band alignment in G0W0 (on r2SCAN's bands) run on La3InO6 (space group Cmc21), (110) surface finished: G0W0 electron affinity of the most stable surface = 1.59 eV